Within DFT (r2SCAN), the (010) triclinic Hf₁₅HgC₈N₈ surface (P1, No. 1) is found to have a γ_surf of 1.72 J m-2.